Computed values

## the gas-phase dissociative ionization e⁻ + PMe2 → PMe⁺ + CH3 + 2 e⁻
r2SCAN-D4//ωB97X-D3(BJ) results
remark: not checked against measurements
0 K thermochemical threshold energy: 11.68 eV

## TaN(100) (cubic, clean, distorted), O atom (bonded to H and C, and to Ta of the surface; donating an H bond to O) of intact adsorbed hexafluoroacetylacetone (enol), coverage 0.65 per nm²
PBEsol ΔSCF on r2SCAN+rVV10 geometries results
remark: its lab check passed, but had no case like this; the thin slab distorts; the surface is metastable, as it has a lower form; the slab is probably too thin, so it may be 0.4 eV off
binding energy Eb of the oxygen 1s level with respect to the Fermi energy after calibration to one experimental line: 533.71 eV

## AlN(0001) fully covered by NH2 and NH3 in a 3:1 ratio, one per top Al site, reaction N-H* + butanal → N-(butanal·H)*, 1.00 nm² cell
optB88-vdW//r2SCAN+rVV10 results
remark: not checked against measurements; the polar slab has an unscreened field
reaction energy from the separated reactants to the adsorbed products: 0.04 eV

## pristine Ru(0001), reaction Hf(NMe2)4 → C8H23HfN4* + H* (by C-H scission; Hf(NMe2)4 = tetrakis(dimethylamido)hafnium) at a full inhibitor layer of pivalic acid (bound by tBuCOOH → C5H9O2* + ½ H2; 3.8 per nm²), 1.57 nm² cell
optB88-vdW//r2SCAN+rVV10 results
remark: not checked against measurements
transition-state energy referenced to the reactants at infinite separation: 0.74 eV
activation energy from the adsorbed state: 1.61 eV
shift of the transition-state energy by the inhibitor, inhibited less uninhibited surface, each at its best site: 3.46 eV
reaction energy from the separated reactants to the adsorbed products: 0.19 eV

## MoOBr3 adsorbed on Mo(321)
r2SCAN+rVV10//rev-vdW-DF2 results
remark: the same calculation in rev-vdW-DF2 missed its lab check; some starts fell apart, so it may be short-lived
E_ads (negative if bound): -7.38 eV
ΔE_form (ref. Mo(s), HBr(g), H2O(g), H2(g)): -8.15 eV

## the gas-phase dissociative ionization e⁻ + Ir(OH)3 → Ir(OH)2⁺ + OH + 2 e⁻
PBE0-D3(BJ)//ωB97X-D3(BJ) results
remark: not checked against measurements; includes a large, rough spin-orbit shift
0 K thermochemical threshold energy: 11.85 eV

## amorphous Si3N4 surface with 4.3 NH2 nm⁻² and 4.3 NH nm⁻², dicarbonyl(cyclopentadienyl)(ethyl)ruthenium adsorbed on a full inhibitor layer of acetic acid (bound by AcOH + NH2* → C2H3O2* + NH3; 4.3 per nm²), 1.16 nm² cell, gas at 10 Pa
transition-state theory on rev-vdW-DF2//r2SCAN+rVV10 results
remark: not checked against measurements; one patch of a glass that a learned potential made; the slab has a lower form; with estimated vibrations
log10 of the equilibrium fractional coverage of the molecular (non-dissociated) precursor state at 250 °C, ignoring its reactions: -7.9

## amorphous indium gallium zinc oxide with an atomic ratio of In:Ga:Zn = 5:1:6, Zn atom (bonded to 4 O at 1.95 to 2.00 Å) (the lower in coupling of 2 such), defect-free, quenched sample 1
HSE06 on r2SCAN geometries results
remark: such values missed their lab check; a learned potential made the glass
C_Q (e²qQ/h) of ⁶⁷Zn: -8.0 MHz

## vacancy-compensated antipolar Pbca-ZrO2 (6.25 cation% Gd, 3.12 cation% Ge, 1.56% of O sites vacant), stress-free, one quasi-random Zr29Gd2GeO63 cell
PBEsol results
remark: not checked against measurements
shortest lattice parameter of the pseudocubic cell: 5.050 Å
length of the middle pseudocubic axis: 5.076 Å
longest pseudocubic lattice parameter: 5.256 Å

## dissociative ionization of gas-phase C2F3I by electron impact to give C2F3⁺ + I + 2e⁻, parent molecule: trifluoroiodoethylene
B2GP-PLYP-D3(BJ)//ωB97X-D3(BJ) results
remark: this method's mean absolute error is over its lab check's limit; a ground state's spin is unsure
0 K thermochemical threshold energy: 12.81 eV

## gas-phase dissociative electron attachment e⁻ + LaCl2(SMe) → LaCl(SMe)⁻ + Cl
ωB97M-V//ωB97X-D3(BJ) results
remark: not checked against measurements
0 K thermochemical threshold energy: 4.36 eV

## clean (100) surface of TiN, surface Ti atom (bonded to 5 N, and to O of the adsorbate; 0.5 Å above the adsorbate-free surface's top heavy atom) beside adsorbed atomic O, coverage 0.86 per nm²
RPBE ΔSCF on r2SCAN+rVV10 geometries results
remark: its lab check passed, but had no case like this; its calibration, in a metal, may not carry over; a bond of the surface opens
binding energy Eb of the titanium 2p3/2 level with respect to the Fermi energy after calibration to one experimental line: 455.02 eV

## pristine (001) facet of monoclinic-phase WO3, ordered monolayer of the carboxylic acid C5H10O2 (R-COOH → RCOO* + H*, R = butyl, H* on a surface anion), 1.84 molecules per nm², 1 per cell
rev-vdW-DF2 results
remark: this kind of calculation missed its lab check; such tilts were far too large; protons moved, so the layer isn't quite the equation's product
tail tilt angle θ from the surface normal: 86 degrees

## the aqueous cleavage of the Si-N bond of Si(NHSiH3)(OH)2-NHSiH3 (a cluster model of silicon nitride) by HF, 3 further explicit waters, etchant at 1 mol/L, associative path
ωB97M-V/SMD//B3LYP-D4 results
remark: this method missed its lab check
G_rel of the reactant complex (RC) at 25 °C, with the infinitely separated reactants set to zero: 34.3 kJ/mol
ΔG of TS1 for Si-F bond formation at 25 °C with respect to the separate reactants: 52.4 kJ/mol
Gibbs free energy of the first intermediate (adduct) relative to the separated reactants at 25 °C: -13.3 kJ/mol
Gibbs energy ΔG of the 2nd intermediate (addition complex) relative to the infinitely separated reactants at 25 °C: -8.1 kJ/mol
free energy of the second transition state (Si–N bond breaking) relative to the isolated reactants at 25 °C: -4.5 kJ/mol
G(product complex) − G(separated reactants) at 25 °C: -31.3 kJ/mol

## amorphous indium gallium zinc oxide with an atomic ratio of In:Ga:Zn = 4:2:3, In atom (bonded to 5 O; 2.10 Å from the defect) at an O vacancy (charge +2; the missing O was bonded to 2 In, 1 Ga and 1 Zn; nearest metals Ga at 2.0 Å, In at 2.1 Å, In at 2.5 Å, Zn at 2.6 Å and Zn at 3.2 Å)
r2SCAN results
remark: such values missed their lab check, which had only other elements; a learned potential made the glass
C_Q (e²qQ/h) of ¹¹⁵In: -238 MHz
asymmetry parameter η of the electric field gradient tensor: 0.42

## SmAlO3 with the perovskite structure, stress-free, space group Pnma, pseudocubic axes a ≤ b ≤ c
LDA results
remark: this method missed its lab check
a-axis lattice constant: 3.696 Å
b-axis lattice constant: 3.703 Å
lattice parameter c: 3.703 Å
unit-cell volume per formula unit (V/Z): 50.67 Å^3

## pristine W(110), reaction [C5H13O2Si]* + Ru(tmm)(CO)3 → [C5H13O2Si]Ru(tmm)(CO)2* + CO (Ru(tmm)(CO)3 = tricarbonyl(trimethylenemethane)ruthenium) at a full inhibitor layer of trimethoxy(propyl)silane (bound by Si(nPr)(OMe)3 → SiC5H13O2* + CH2O* + ½ H2; 2.0 per nm²), 1.48 nm² cell
r2SCAN+rVV10 results
remark: not checked against measurements; the separated products may be too high
reaction energy from the separated reactants to the separated products: 1.64 eV

## the gas-phase ion-pair formation e⁻ + CHBr3 → CHBr2⁺ + Br⁻ + e⁻
ωB97M-V//ωB97X-D3(BJ) results
remark: not checked against measurements
0 K thermochemical threshold energy: 7.31 eV

## monoclinic (P21/c) Hf0.5Zr0.5O2 with Y on 18.8% of the cation sites and compensating vacancies on 4.69% of the O sites, stress-free, one quasi-random Hf13Zr13Y6O61 cell
r2SCAN+rVV10 results
lattice angle β: 98.5 degrees
unit-cell volume per cation site: 35.64 Å^3

## diamond cubic Si (space group Fd-3m), Ge on Si's site next to interstitial H, charge 0, spin 1/2, about C3v symmetry, nucleus: Si with 4 Si at 2.34 to 2.36 Å, 8.15 Å from the atom with the most spin, mean of 3 alike
r2SCAN on HSE06 geometries results
remark: this charge is never the stable one; probably depends on the cell's size
local spin population from Voronoi analysis: 0.011 electrons

## NH-covered Sc/Si-terminated ScSi(010) (c < a < b setting), 1.16 nm² cell
RPBE//rev-vdW-DF2 results
remark: not checked against measurements; the surface itself rearranges
E_form per adsorbate (mean, 8.6 nm⁻², reference states NH3(g), H2(g)): -0.12 eV
E_form per adsorbate (mean, 10.3 nm⁻², reference states NH3(g), H2(g)): -0.13 eV

## clean (010) facet of β-Ga2O3, reaction Ga(CH3COO)* + CH3COOH(g) → Ga(CH3COO)2* + H* (on O) at a top Ga atom (originally bonded to 3 O), 1.37 nm² cell
HSE06-D3(BJ)//r2SCAN+rVV10 results
remark: not checked against measurements; a state may be metastable; the surface is metastable, as it has a lower form
reaction energy ΔE for taking up the ligand: -3.07 eV

## 4H-SiC (space group P63mc), Ag on Si's site, on the hexagonal site of Si, net spin 1 μB at charge -2 and 0 μB at charge -3, in a metastable form at charge -3
DD-r2SCAN results
remark: such values missed their lab check
luminescence band width at 0 K for capture of an electron by the defect with charge -2: 0.36 eV
photoluminescence linewidth at 0 K for recombination of a valence-band hole with the defect in charge state -3: 0.35 eV

## amorphous InGaZnO4, Zn atom (bonded to 4 O; 3.27 Å from the defect) at an O vacancy (charge 0; the missing O was bonded to 1 Ga and 2 Zn; nearest metals Zn at 1.6 Å, Ga at 1.7 Å, Zn at 1.8 Å, Zn at 2.7 Å and Zn at 3.3 Å)
r2SCAN results
remark: such values missed their lab check; a learned potential made the glass
C_Q (e²qQ/h) of ⁶⁷Zn: -13.5 MHz
asymmetry parameter η of the electric field gradient tensor: 0.25

## ScI3* + AlH2* → AlH2I* + ScI2* on Al3Sc(111) (Al/Sc termination)
r2SCAN+rVV10//rev-vdW-DF2 results
remark: this method puts whole depositions too far uphill
reaction energy with each species adsorbed separately: 1.07 eV

## gaseous CoCp(N2)⁻, doublet, anion of: (cyclopentadienyl)(dinitrogen)cobalt
ωB97X-D3(BJ) results
Hirshfeld charge on Co: -0.04 e
Hirshfeld fragment charge of Cp: -0.53 e
Hirshfeld charge on the dinitrogen ligand: -0.43 e
unpaired spin population on cobalt from Hirshfeld analysis: 1.49
Hirshfeld α − β electron population of the cyclopentadienyl ligand: 0.04
Hirshfeld spin population on the dinitrogen ligand: -0.53

## gold (space group #225), substrate-free layer, 0.44 nm thick, parallel to the (110) plane, 3 atomic layers, 300 K, current along [001]
r2SCAN results
remark: not checked against measurements
ballistic conductance per width G/W at -0.2 eV relative to the Fermi level: 4.77 G₀/nm
ballistic conductance per width G/W at -0.1 eV relative to the Fermi level: 4.91 G₀/nm
ballistic conductance per width G/W at +0.1 eV relative to the Fermi level: 5.14 G₀/nm
ballistic conductance per width G/W at +0.2 eV relative to the Fermi level: 5.20 G₀/nm

## atomic H on the Si-terminated tetragonal MoSi2(112) surface, 1.2 H atoms/nm², most stable site
rev-vdW-DF2 results
remark: this method missed its lab check on pure metals
adsorption energy of H relative to ½ H2(g) (negative = exothermic): -0.54 eV

## junction of two fcc Cu(111) electrodes with 3 B atoms per nm² between them, listed from the bottom up, close-packed rows parallel, the two leads aligned
r2SCAN results
remark: an idealized interface
boron net Bader charge per unit area: -0.8 e/nm²

## GaAs (space group F-43m), Bi on As's site at the Ga core of the 90° Shockley partial, Burgers vector 1/6⟨112⟩, line along ⟨110⟩, glide plane (111), core structure: glide set, with the double-period reconstruction, one defect per 16.0 Å of line
r2SCAN results
nearest-neighbor distance of Bi at the dislocation core, charge state 0: 2.68 Å
q_Löwdin(Bi) at the dislocation core, defect charge q = 0: 0.19 e
separation between the most favourable binding site and the centre of the dislocation core in charge state 0: 4.1 Å
excess Voronoi volume of its most stable site in the clean dislocation core, for charge state 0: 8.1 %

## the gas-phase protolysis SiF4 + CH3OH → SiF3OCH3 + HF
ωB97M-V//ωB97X-D3(BJ) results
Eckart-barrier tunneling enhancement factor at the highest saddle point at 100 °C: 1.5
Eckart-barrier tunneling enhancement factor at the highest saddle point at 200 °C: 1.3
Eckart-barrier tunneling enhancement factor at the highest saddle point at 300 °C: 1.2
Eckart-barrier tunneling enhancement factor at the highest saddle point at 400 °C: 1.1

## gaseous ZnBrI, name: bromoiodozinc
CCSD(T)//ωB97X-D3(BJ) results
vertical IE: 9.99 eV